First-principles data

1. aqueous [Zr(C2O4)(OH)(H2O)4]⁺, pentagonal bipyramidal, singlet, ligand bound by 2 carboxyl O; ligand, in any protonation state: oxalate: ωB97M-V/SMD//B3LYP-D4 with no outer waters HOMO energy -10.232 eV, LUMO eigenvalue (state may have diffuse character) 0.427 eV, solvation energy ΔE_solv in implicit solvent -561.1 kJ mol⁻¹, dipole moment about the center of mass 30.99 D